3C-SiC (space group F-43m) by PBE => arithmetic mean of the Voigt and Reuss shear moduli 186.2 GPa, VRH Young's modulus 432.4 GPa, total energy with respect to the R3m structure 0.50 meV per atom, ν (Hill average) 0.161, empirical Vickers hardness estimate 28.11 GPa; vs measured: shear modulus = 186 GPa (β), Young's modulus = 450 GPa (polycrystal, CVD, average of commercial grades), Poisson's ratio = 0.2 (chemical vapour deposited), Vickers hardness = 2500 kgf/mm², or 24.52 GPa (β, pressureless-sintered dense commercial ceramic)
BaGa2O4 (space group Cc) by MACE-MPA-0 (machine-learned potential) => arithmetic mean of the Voigt and Reuss shear moduli 32.91 GPa, VRH Young's modulus 85.66 GPa, ν (Hill average) 0.301, longitudinal sound speed in the polycrystalline material 4.866 km/s, aggregate shear-wave velocity V_S 2.595 km/s, θ_D from elastic constants 338.7 K
ordered In0.5Ga0.5Te (space group P4/mmm) by MACE-MPA-0 (machine-learned potential) => arithmetic mean of the Voigt and Reuss shear moduli 19.07 GPa, VRH Young's modulus 49.97 GPa, elastic stiffness constant C11 67.18 GPa, elastic stiffness constant C12 36.70 GPa, elastic stiffness constant C13 26.15 GPa, elastic stiffness constant C33 81.77 GPa
GeO6Zr2 (space group P-3m1) by SevenNet-0 (machine-learned potential) => arithmetic mean of the Voigt and Reuss shear moduli 77.41 GPa, VRH Young's modulus 206.0 GPa, elastic stiffness constant C11 300.5 GPa, elastic stiffness constant C12 145.8 GPa, elastic stiffness constant C13 163.3 GPa, elastic stiffness constant C33 280.1 GPa
wurtzite BP by vdW-DF-C09 => arithmetic mean of the Voigt and Reuss shear moduli 156.7 GPa, VRH Young's modulus 357.0 GPa, elastic stiffness constant C11 396.0 GPa, elastic stiffness constant C12 63.58 GPa, elastic stiffness constant C13 29.55 GPa; vs measured: BP (F-43m): shear modulus = 136 GPa, Young's modulus = 324 GPa
ordered In0.5Al0.5O (space group P63/mmc) by MACE-MPA-0 (machine-learned potential) => arithmetic mean of the Voigt and Reuss shear moduli 73.83 GPa, VRH Young's modulus 187.4 GPa, elastic stiffness constant C11 253.8 GPa, elastic stiffness constant C12 97.43 GPa, elastic stiffness constant C13 23.13 GPa, elastic stiffness constant C33 432.5 GPa
ordered Sn0.375Si0.625 (space group P3m1) by GFN1-xTB (tight binding) => arithmetic mean of the Voigt and Reuss shear moduli 19.56 GPa, VRH Young's modulus 53.40 GPa, elastic stiffness constant C11 94.04 GPa, elastic stiffness constant C12 46.41 GPa, elastic stiffness constant C13 47.55 GPa, elastic stiffness constant C33 130.8 GPa
Ge, external pressure of 8 GPa by PBE => arithmetic mean of the Voigt and Reuss shear moduli 51.90 GPa, VRH Young's modulus 131.7 GPa, elastic stiffness constant C11 143.9 GPa, elastic stiffness constant C12 70.81 GPa, elastic stiffness constant C44 65.67 GPa; vs measured: Ge (Fd-3m) at ambient pressure: Young's modulus = 128 GPa, C12 = 47.9 GPa (single crystal, 293 K, ultrasonic), C44 = 67.1 GPa (single crystal, 298 K); Ge (diamond cubic, Fd-3m) at ambient pressure: shear modulus = 52 GPa (300 K, square root of c44(c11-c12)/2 from single-crystal constants); Ge (diamond, Fd-3m) at ambient pressure: C11 = 124 GPa (298 K, ultrasound)
La3Sn (space group Pm-3m) by PET-OMat-S (machine-learned potential) => arithmetic mean of the Voigt and Reuss shear moduli 21.30 GPa, VRH Young's modulus 54.81 GPa, elastic stiffness constant C11 61.45 GPa, elastic stiffness constant C12 33.54 GPa, elastic stiffness constant C44 28.28 GPa, ν (Hill average) 0.287
ordered CsCl0.5I0.5 (space group R-3m) by MACE-MPA-0 (machine-learned potential) => arithmetic mean of the Voigt and Reuss shear moduli 2.81 GPa, VRH Young's modulus 7.50 GPa, elastic stiffness constant C11 11.98 GPa, elastic stiffness constant C12 5.35 GPa, elastic stiffness constant C13 6.24 GPa, elastic stiffness constant C33 9.01 GPa
HfN2W (space group P-6m2) by PET-OMat-S (machine-learned potential) => arithmetic mean of the Voigt and Reuss shear moduli 108.1 GPa, VRH Young's modulus 289.6 GPa, elastic stiffness constant C11 395.4 GPa, elastic stiffness constant C12 199.5 GPa, elastic stiffness constant C13 274.6 GPa, elastic stiffness constant C33 463.0 GPa
As2NiO6 (space group P-31m) by PBEsol => arithmetic mean of the Voigt and Reuss shear moduli 90.62 GPa, VRH Young's modulus 231.2 GPa, elastic stiffness constant C11 380.0 GPa, elastic stiffness constant C12 159.6 GPa, elastic stiffness constant C13 80.85 GPa, elastic stiffness constant C33 224.7 GPa
Cd2HgS2Se (space group P3m1) by SevenNet-l3i5 (machine-learned potential) => arithmetic mean of the Voigt and Reuss shear moduli 14.84 GPa, VRH Young's modulus 40.49 GPa, elastic stiffness constant C11 73.56 GPa, elastic stiffness constant C12 39.71 GPa, elastic stiffness constant C13 35.71 GPa, elastic stiffness constant C33 78.72 GPa
rock-salt PbTe by PET-OMAD-S (machine-learned potential) => arithmetic mean of the Voigt and Reuss shear moduli 19.82 GPa, VRH Young's modulus 50.94 GPa, elastic stiffness constant C11 114.9 GPa, elastic stiffness constant C12 1.93 GPa, elastic stiffness constant C44 8.03 GPa, ν (Hill average) 0.285; vs measured: shear modulus = 22 GPa (cubic, 293 K, polycrystal average from single-crystal data), Young's modulus = 56 GPa (cubic, polycrystal, 293 K, isotropic average from single-crystal data), C11 = 107.95 GPa (altaite, 298 K), C12 = 7.64 GPa (altaite, 298 K), C44 = 13 GPa (altaite, 298 K), Poisson's ratio = 0.27 (cubic, 293 K, polycrystal average from single-crystal data)
LiIn (space group Pm-3m) by LDA => arithmetic mean of the Voigt and Reuss shear moduli 25.15 GPa, VRH Young's modulus 62.68 GPa, elastic stiffness constant C11 55.15 GPa, elastic stiffness constant C12 34.21 GPa, elastic stiffness constant C44 44.58 GPa, ν (Hill average) 0.246
GeMg2O4Zn (space group P4mm) by SevenNet-l3i5 (machine-learned potential) => arithmetic mean of the Voigt and Reuss shear moduli 19.67 GPa, VRH Young's modulus 50.79 GPa, elastic stiffness constant C11 202.6 GPa, elastic stiffness constant C12 38.22 GPa, elastic stiffness constant C13 8.58 GPa, elastic stiffness constant C33 22.75 GPa